According to r²SCAN+rVV10, P42/nmc Hf0.5Zr0.5O2 containing 3.12 cation% Ge and non-compensating O vacancies on 3.12% of the O sublattice (stress-free, one quasi-random Zr16Hf15GeO62 cell) (remark: not checked against measurements) has a K_VRH of 172 GPa and a polycrystalline shear modulus in the Hill approximation of 43 GPa.
At the r²SCAN+rVV10 level, polar orthorhombic (Pca21) Hf0.5Zr0.5O2 with Ba on 3.12% of the cation sites and compensating vacancies on 1.56% of the O sites (stress-free, one quasi-random Zr16Hf15BaO63 cell) (remark: not checked against measurements) shows a K_VRH of 204 GPa and a polycrystalline shear modulus in the Hill approximation of 107 GPa.
According to r2SCAN, Pca2_1 Hf0.5Zr0.5O2:(La,Sc) with 3.12% La and 3.12% Sc on the cation sublattice and 1.56% charge-compensating V_O on the O sublattice (stress-free, one quasi-random Hf15Zr15LaScO63 cell) (remark: not checked against measurements) has a K_VRH of 203 GPa and a polycrystalline shear modulus in the Hill approximation of 104 GPa.
According to r2SCAN, vacancy-compensated Y-doped Pca2₁ ZrO2, Y on 12.5% of cation sites and vacancies on 3.12% of O sites (stress-free, one quasi-random Zr28Y4O62 cell) (remark: not checked against measurements; a more distorted form of the stress-free polar phase is lower) has a K_VRH of 200 GPa and a polycrystalline shear modulus in the Hill approximation of 89 GPa.
At the HSE06 level, polar orthorhombic (Pca21) HfO2 with Yb on 12.5% of the cation sites and compensating vacancies on 3.12% of the O sites (stress-free, one quasi-random Hf28Yb4O62 cell) (remark: not checked against measurements) shows a K_VRH of 206 GPa and a polycrystalline shear modulus in the Hill approximation of 95 GPa.
According to r2SCAN, layer-ordered aluminum-substituted HfO2 in the polar oIII phase (Pca2_1, 12.5 cat.% dopant filling consecutive cation planes in turn normal to a, compensated by V_O on 3.12% of the O sublattice) (stress-free, Hf28Al4O62 cell) (remark: not checked against measurements; the polar phase is strongly distorted; uncertain, as one strain is very soft) has a K_VRH of 160 GPa and a polycrystalline shear modulus in the Hill approximation of 82 GPa.
According to PBEsol, polar orthorhombic (Pca21) HfO2 with Y on 6.25% of the cation sites, Ti on 3.12% of the cation sites and compensating vacancies on 1.56% of the O sites (stress-free, one quasi-random Hf29Y2TiO63 cell) (remark: not checked against measurements) has a K_VRH of 213 GPa and a polycrystalline shear modulus in the Hill approximation of 102 GPa.
At the r²SCAN+rVV10 level, monoclinic (P21/c) ZrO2 with Al on 12.5% of the cation sites and compensating vacancies on 3.12% of the O sites, with the dopants filling adjacent cation planes in turn, normal to the polar phase's a axis (stress-free, Zr28Al4O62 cell) (remark: not checked against measurements) shows a K_VRH of 138 GPa and a polycrystalline shear modulus in the Hill approximation of 75 GPa.
According to r²SCAN+rVV10, HfO2 in the polar orthorhombic Pca2_1 structure with Mo replacing 12.5% of the cations and 6.25% of the cation sites left empty for charge compensation (stress-free, one quasi-random Hf26Mo4O64 cell) (remark: not checked against measurements; uncertain, as one strain is very soft) has a K_VRH of 145 GPa and a polycrystalline shear modulus in the Hill approximation of 82 GPa.
At the r²SCAN+rVV10 level, monoclinic (P21/c) Hf0.5Zr0.5O2 with Ce on 6.25% of the cation sites (stress-free, one quasi-random Hf15Zr15Ce2O64 cell) (remark: not checked against measurements) shows a K_VRH of 169 GPa and a polycrystalline shear modulus in the Hill approximation of 92 GPa.
According to r²SCAN+rVV10, polar orthorhombic (Pca21) Hf0.5Zr0.5O2 with Se on 3.12% of the anion sites (stress-free, one quasi-random Hf16Zr16O62Se2 cell) (remark: not checked against measurements) has a K_VRH of 206 GPa and a polycrystalline shear modulus in the Hill approximation of 96 GPa.
At the LDA level, Pca2_1 ZrO2:(La,Al) with 3.12% La and 3.12% Al on the cation sublattice and 1.56% charge-compensating V_O on the O sublattice (stress-free, one quasi-random Zr30LaAlO63 cell) (remark: not checked against measurements) shows a K_VRH of 193 GPa and a polycrystalline shear modulus in the Hill approximation of 100 GPa.
At the r²SCAN+rVV10 level, vacancy-compensated Nd-doped Hf0.5Zr0.5O2 (monoclinic, P21/c) with 12.5% Nd on cation sites and 3.12% vacancies on O sites (stress-free, one quasi-random Hf14Zr14Nd4O62 cell) (remark: not checked against measurements) shows a K_VRH of 177 GPa and a polycrystalline shear modulus in the Hill approximation of 85 GPa.
At the r²SCAN+rVV10 level, polar orthorhombic (Pca21) ZrO2 with La on 6.25% of the cation sites, Y on 6.25% of the cation sites and compensating vacancies on 3.12% of the O sites (stress-free, one quasi-random Zr28La2Y2O62 cell) (remark: not checked against measurements; the polar phase is strongly distorted) shows a K_VRH of 199 GPa and a polycrystalline shear modulus in the Hill approximation of 73 GPa.
At the r²SCAN+rVV10 level, m-ZrO2 (space group P21/c) with substitutional Ga at 3.12% of cation sites and F at 1.56% of anion sites (stress-free, one quasi-random Zr31GaO63F cell) (remark: not checked against measurements) shows a K_VRH of 173 GPa and a polycrystalline shear modulus in the Hill approximation of 87 GPa.
According to HSE06, polar orthorhombic (Pca21) HfO2 with Ce on 37.5% of the cation sites (stress-free, one quasi-random Hf20Ce12O64 cell) (remark: not checked against measurements; the polar phase is strongly distorted) has a K_VRH of 189 GPa and a polycrystalline shear modulus in the Hill approximation of 84 GPa.
According to LDA, vacancy-compensated Yb-doped Pca2₁ HfO2, Yb on 6.25% of cation sites and vacancies on 1.56% of O sites (stress-free, one quasi-random Hf30Yb2O63 cell) (remark: not checked against measurements) has a K_VRH of 232 GPa and a polycrystalline shear modulus in the Hill approximation of 111 GPa.
According to r²SCAN+rVV10, P42/nmc tetragonal ZrO2, Er on 12.5% of cation sites, compensating O vacancies on 3.12% of O sites (stress-free, one quasi-random Zr28Er4O62 cell) (remark: not checked against measurements) has a K_VRH of 193 GPa and a polycrystalline shear modulus in the Hill approximation of 72 GPa.
According to r²SCAN+rVV10, tetragonal (P42/nmc) ZrO2 with Gd on 6.25% of the cation sites and Ta on 6.25% of the cation sites (stress-free, one quasi-random Zr28Gd2Ta2O64 cell) (remark: not checked against measurements) has a K_VRH of 185 GPa and a polycrystalline shear modulus in the Hill approximation of 66 GPa.
According to r²SCAN+rVV10, ZrO2 in the monoclinic P21/c phase with cation-site fractions of 3.12% Ga and 3.12% Sc and a compensating O-site vacancy fraction of 1.56% (stress-free, one quasi-random Zr30GaScO63 cell) (remark: not checked against measurements) has a K_VRH of 179 GPa and a polycrystalline shear modulus in the Hill approximation of 91 GPa.
According to r²SCAN+rVV10, vacancy-compensated Sm-doped Pca2₁ ZrO2, Sm on 6.25% of cation sites and vacancies on 1.56% of O sites (stress-free, one quasi-random Zr30Sm2O63 cell) (remark: not checked against measurements) has a K_VRH of 201 GPa and a polycrystalline shear modulus in the Hill approximation of 98 GPa.
According to r2SCAN, polar orthorhombic (Pca21) ZrO2 with Ti on 9.38% of the cation sites (stress-free, one quasi-random Zr29Ti3O64 cell) (remark: not checked against measurements) has a K_VRH of 171 GPa and a polycrystalline shear modulus in the Hill approximation of 93 GPa.
According to PBEsol, vacancy-compensated Zn-doped Pca2₁ Hf0.5Zr0.5O2, Zn on 6.25% of cation sites and vacancies on 3.12% of O sites (stress-free, one quasi-random Hf15Zr15Zn2O62 cell) (remark: not checked against measurements) has a K_VRH of 201 GPa and a polycrystalline shear modulus in the Hill approximation of 91 GPa.
At the r²SCAN+rVV10 level, polar orthorhombic (Pca21) HfO2 with Ce on 12.5% of the cation sites (stress-free, one quasi-random Hf28Ce4O64 cell) (remark: not checked against measurements) shows a K_VRH of 221 GPa and a polycrystalline shear modulus in the Hill approximation of 109 GPa.
At the r2SCAN level, polar Pca2₁ HfO2 with cation-site fractions of 6.25% Ba and 6.25% Mo (stress-free, one quasi-random Hf28Ba2Mo2O64 cell) (remark: not checked against measurements; uncertain, as one strain is very soft) shows a K_VRH of 133 GPa and a polycrystalline shear modulus in the Hill approximation of 73 GPa.
According to r2SCAN, polar orthorhombic (Pca21) ZrO2 with uncompensated vacancies on 6.25% of the O sites (stress-free, Zr32O60 cell) (remark: not checked against measurements) has a K_VRH of 189 GPa and a polycrystalline shear modulus in the Hill approximation of 100 GPa.
At the HSE06 level, polar orthorhombic (Pca21) Hf0.5Zr0.5O2 with Te on 12.5% of the cation sites (stress-free, one quasi-random Hf14Zr14Te4O64 cell) (remark: not checked against measurements) shows a K_VRH of 192 GPa and a polycrystalline shear modulus in the Hill approximation of 99 GPa.
According to r²SCAN+rVV10, polar orthorhombic (Pca21) ZrO2 with Te on 12.5% of the cation sites (stress-free, one quasi-random Zr28Te4O64 cell) (remark: not checked against measurements) has a K_VRH of 195 GPa and a polycrystalline shear modulus in the Hill approximation of 99 GPa.
According to r²SCAN+rVV10, m-ZrO2 (space group P21/c) with substitutional La at 6.25% of cation sites and F at 3.12% of anion sites (stress-free, one quasi-random Zr30La2O62F2 cell) (remark: not checked against measurements) has a K_VRH of 154 GPa and a polycrystalline shear modulus in the Hill approximation of 84 GPa.
According to r²SCAN+rVV10, P42/nmc tetragonal HfO2, Y on 6.25% of cation sites, compensating O vacancies on 1.56% of O sites (stress-free, one quasi-random Hf30Y2O63 cell) (remark: not checked against measurements) has a K_VRH of 203 GPa and a polycrystalline shear modulus in the Hill approximation of 64 GPa.
According to r²SCAN+rVV10, tetragonal (P42/nmc) ZrO2 with Sn on 6.25% of the cation sites and uncompensated vacancies on 1.56% of the O sites (stress-free, one quasi-random Zr30Sn2O63 cell) (remark: not checked against measurements) has a K_VRH of 183 GPa and a polycrystalline shear modulus in the Hill approximation of 65 GPa.
At the r2SCAN level, polar Pca2₁ ZrO2 with cation-site fractions of 3.12% La and 3.12% Nb (stress-free, one quasi-random Zr30LaNbO64 cell) (remark: not checked against measurements) shows a K_VRH of 194 GPa and a polycrystalline shear modulus in the Hill approximation of 101 GPa.